bare Al(111), ordered monolayer of the alkyne C20H38 (R-C≡CH → RCC* + ½ H2, R = octadecyl), 4.15 molecules per nm², 2 per cell
functional: optB88-vdW on rev-vdW-DF2 geometries
remark: not checked against measurements; noisy by about 0.05 eV
work function of the bare surface: 4.21 eV

pristine Ir(111), ordered monolayer of the alkyne C12H5F17 (R-C≡CH → RCC* + ½ H2, R = 1H,1H,2H,2H-perfluorodecyl), molecular coverage 3.14 nm⁻², 2 per periodic cell
functional: optB88-vdW on rev-vdW-DF2 geometries
remark: not checked against measurements; noisy by about 0.05 eV
work function of the bare surface: 5.78 eV

pristine Cu(110), ordered monolayer of the phosphonic acid C18H39O3P (R-PO(OH)2 → RPO3H* + ½ H2, R = octadecyl), molecular coverage 3.72 nm⁻², 1 per periodic cell
functional: BEEF-vdW on rev-vdW-DF2 geometries
remark: not checked against measurements
work function of the bare surface: 4.65 eV

pristine Pt(111), ordered monolayer of the phosphonic acid C18H39O3P (R-PO(OH)2 → RPO3* + H2, R = octadecyl), molecular coverage 5 nm⁻², 1 per periodic cell
functional: optB88-vdW on rev-vdW-DF2 geometries
remark: not checked against measurements; noisy by about 0.05 eV
work function of the bare surface: 5.99 eV

pristine Ta(110), ordered monolayer of the carboxylic acid C8H8O2 (R-COOH → RCOO* + ½ H2, R = benzyl), molecular coverage 5.21 nm⁻², 2 per periodic cell
functional: r2SCAN+rVV10 on rev-vdW-DF2 geometries
remark: not checked against measurements
work function of the bare surface: 5.00 eV